crystal & case & functional & remark & a_iso(¹⁴N) [MHz] & axial part b of the ¹⁴N hyperfine interaction (A∥ = a_iso + 2b) [MHz] \\
\hline
β-Si3N4 & As_Si, charge 0, spin 1/2, about Cs symmetry, nucleus: N with 2 Si at 1.68 to 1.71 Å and 1 As at 1.93 Å, 1.93 Å from the atom with the most spin, mean of 2 alike & r2SCAN on HSE06 geometries & this charge is never the stable one; in a test radical the isotropic part was over 25% off the all-electron value & 96.8 & 11.1 \\